DFT results

SiGe11 in P3m1; HSE06@PBE; calculated gap between filled and empty levels: 0.000 eV
L12 AuCu3 in Pm-3m, (111) surface, 10.7 Å film; DFT-r2SCAN; surface energy: 1.33 J/m2
alpha-PbO2-type GeO2 in Pbcn; DFT-r2SCAN (remark: doubtful); hole mass (harmonic mean over directions): 0.958 m_e
MgO6Si2Zn in R3; rigid-ion Morse (force field); shear modulus (Hill average): 78.39 GPa; Young's modulus (Hill average): 207.2 GPa; highest zone-centre vibration of the computed cell: 920.5 cm⁻¹; energy of mixing from ZnSiO3 and MgSiO3 in the R-3 structure: 0.063 meV/atom; Poisson's ratio (Hill average): 0.322; longitudinal speed of sound in a polycrystal: 8.249 km/s
(110)-oriented anatase-type O2Zr surface in I4_1/amd, 7.1 Å thick film; SevenNet-0 (machine-learned potential); surface energy: 1.55 J/m2; vs lab value: O2Zr (phase not stated): mean surface energy 0.6 J/m²
(11-20)-oriented C2NbSc surface in R-3m, 6.4 Å thick film; DFT-PBE; surface energy: 2.77 J/m2
(110)-oriented InP surface, 10.5 Å thick film; PBE+D3(BJ); calculated smallest direct gap: 1.050 eV; vs lab value: bulk InP (cubic (-43m), F-43m): band gap 1.35 eV
(010)-oriented Al3AsPSb surface in Cm, 8.2 Å thick film; DFT-r2SCAN; electron affinity: 4.26 eV
La5O9Y in P3m1; DFT-PBE; calculated widest gap near the Fermi level: 3.723 eV; calculated gap between filled and empty levels: 3.723 eV
Ge2HfO16Si2Sn3 in C2; SevenNet-l3i5 (machine-learned potential); bulk modulus: 181 GPa
monoclinic InSe, atomically thin sheet, thickness of 2 layers; LAK; ionization energy: 5.70 eV
(001)-oriented MoSi6W2 surface in C222, 6.6 Å thick film; DFT-PBEsol; mean distance to the nearest neighbour: 2.522 Å; distance between the film's outermost nuclei: 4.516 Å; shortest distance between two atoms: 2.440 Å
LiS6Ti3 in P-3m1, neutral vacant S site (Va_{S}) (site 3 of 3), 40-atom cell, μ_i = μ_i(pure element); PBE+D3(BJ); defect formation energy: 3.92 eV
MnCo3 in Pmmm, (110) surface, 6.1 Å film; DFT-r2SCAN; work function: 4.68 eV
MgTe in P63mc, (10-10) surface, 8.0 Å film; DFT-PBE; electron affinity: 3.66 eV
(100)-oriented Cl2ILi3 surface in I4/mmm, 7.8 Å thick film; DFT-PBEsol; electron affinity: 1.92 eV
Cu2InO4Sc in P-3m1, N incorporated on the O sublattice (N_{O}) (site 2 of 2), 25% N doping; DFT-PBE (remark: doubtful); net spin moment of the cell: 0.987 μB; largest spin moment on one atom: 0.429 μB
ordered Mg0.5Cd0.5I2 in P2_1/m; PBE+D3(BJ); volume: 39.7 Å³/atom
Ge2O8SnTi in Cmmm, neutral vacant O site (Va_{O}) (next to 2 Ge and 1 Ti), 24-atom cell, μ_i = μ_i(pure element); DFT-PBEsol; defect formation energy: 4.42 eV
ordered Hf0.5Zr0.5N in P-6m2, neutral interstitial H (H_{i}), 36-atom simulation cell; DFT-PBE; density of states within about 0.4 eV of the Fermi level: 0.245 states/eV per atom
ordered Ge1.5Si1.5N4 in R3; HSE06@PBE; calculated widest gap near the Fermi level: 4.612 eV; calculated gap between filled and empty levels: 4.612 eV
(010)-oriented CGeSi surface in Imm2, 6.8 Å thick film; DFT-PBEsol; work function: 4.72 eV
Ta2Si in I4/mcm; DFT (LDA); density of states within about 0.4 eV of the Fermi level: 0.592 states/eV per atom
MoSe4Te4W3 in P3m1, neutral vacant Se site (Va_{Se}) (site 1 of 4), 36-atom cell, μ_i = μ_i(pure element); rev-vdW-DF2; defect formation energy: 3.35 eV